DFT results

PtAuAg10 (space group Cm), -0.8% uniaxial strain along [010] | EAM (force field) | volume 17 Å³ per atom
SrRuTeO6 (space group P312), -2.25% biaxial (0001) strain at constant perpendicular cell length | mTASK | magnetic moment 0.2 μB per atom
Hf2V2SiGe (space group I4mm) | PET-OMat-S (machine-learned potential) | formation energy -0.7 eV per atom
VRe2 (space group Fd-3m) | r²SCAN (remark: doubtful) | volume 16 Å³ per atom
TlSbSe (space group Cm) | TM (remark: doubtful: it includes the strain energy of another functional's geometry) | formation energy -0.1 eV per atom
Li2InICl2 (space group I-42m) | HSE | density 3.319 g/cm³ | mean distance to the nearest neighbour 2.616 Å | lattice constant a 5.776 Å | lattice constant c 19.59 Å | mean distance from the In site to its 8 nearest neighbours 3.553 Å
VWIn (space group P3m1) | MS-PBEl | formation energy 0.2 eV per atom
CaAsP2 (space group P-1) | HSE | computed band gap 1.1 eV
CaLaPt2Si4 (space group Amm2), keeping the CaLaNi2Si4 lattice | r²SCAN | elastic Debye temperature 370.1 K
Ru3Rh2Co2 (space group R-3m) | MACE-MPA-0 (machine-learned potential) | volume 13 Å³ per atom
Mo2TaNbAs6 (space group Cm), at 3 GPa | r²SCAN | lattice constant a 13.70 Å | lattice constant b 3.278 Å | lattice constant c 9.911 Å | density 8.467 g/cm³ | mean distance to the nearest neighbour 2.514 Å | shortest distance from Nb to its first shell of neighbours 2.562 Å
Mo2Ir3Co3 (space group Pm) | MVS | density of states within about 0.2 eV of the Fermi level 0.624 states/eV per atom | spin polarisation near the Fermi level -12.69 % | largest spin moment on one atom 1.477 μB
C14H16Cu2N8S4 (space group P-1), at 0.5 GPa | r²SCAN+D3(BJ) | magnetic moment 0.0 μB per atom
cesium lead bromide (space group Cmcm), -2% uniaxial deformation along [100] | HSE | longest distance from Pb to its first shell of neighbours 3.064 Å | mean transverse strain 0.595 %
In6GaN7 (space group R3), -2.4% uniaxial strain along [1-100] | r²SCAN | lattice constant c 8.578 Å | density 6.852 g/cm³ | mean distance to the nearest neighbour 2.082 Å | shortest distance from Ga to its first shell of neighbours 1.961 Å | longest distance from Ga to its first shell of neighbours 1.973 Å | mean transverse strain 0.738 %
C4H6N6O3 (space group C2/c) | r²SCAN+D3(BJ) (remark: doubtful) | hole mass (harmonic mean over directions) 5.112 m_e
C17H15NO4 (space group P1), +2% biaxial (001) strain at constant perpendicular cell length | r²SCAN+D3(BJ) (remark: doubtful) | hole mass (harmonic mean over directions) 6.715 m_e
Ba2Bi2O7 (space group C2/m), -1.2% (010) biaxial strain | GW (G₀W₀@r²SCAN) | computed smallest direct gap 3.178 eV
PbMg2ZnSe4 (space group Pm) | r²SCAN | hole mass (harmonic mean over directions) 0.547 m_e
NiCu4Al2 (space group R-3m), [11-20] axis strained by +2.4%, remaining dimensions unchanged | HSE | density of states within about 0.2 eV of the Fermi level 0.253 states/eV per atom
Ti5WMn4 (space group P4/mmm) | GGA-PBEsol (remark: without LO-TO splitting) | highest zone-center phonon 332 cm⁻¹
Rb2Pt3S4 (space group Fmmm) | HSE06@PBE | computed band gap 2.4 eV
C7H8O2Te (space group P-1), at 4 GPa | rVV10 | electron effective mass 1.49 electron masses
Cu2CdSiSe2Te2 (space group C2), -2% uniaxial deformation along [001] | r²SCAN | volume 25 Å³ per atom
Mo3NbCN3 (space group Amm2) | GGA-PBEsol (remark: without LO-TO splitting) | highest zone-center phonon 614 cm⁻¹
Co4Pd3Ru (space group Immm) | MACE-MPA-0 (machine-learned potential) (remark: without LO-TO splitting) | highest zone-center phonon 205 cm⁻¹
Pb3Cd3S2Se4 (space group P-3m1) | r²SCAN | elastic constant C13 46.76 GPa | elastic constant C33 95.33 GPa | elastic constant C44 34.13 GPa | Poisson's ratio (Hill average) 0.303 | longitudinal speed of sound in a polycrystal 3.699 km/s | transverse speed of sound in a polycrystal 1.967 km/s
Yb3InC (space group Pm-3m), -1.5% uniaxial strain along [111], other dimensions held | CHGNet 0.3.0 (machine-learned potential) | energy relative to the unstrained cell 1.327 meV/atom | uniaxial stress, positive in tension -1.084 GPa
Rb2MgIBr3 (space group Immm), at 4.5 GPa | GGA-PBEsol | volume 31 Å³ per atom
BaP3 (space group P2_1/c) | revTPSS | volume 25 Å³ per atom
Ga2Al2BSb5 (space group R3m) | GGA-PBEsol | density of states within about 0.2 eV of the Fermi level 0.036 states/eV per atom
PdCrSe4 (space group P2/m), spins alternating (100) planes | rev-vdW-DF2 | volume 20 Å³ per atom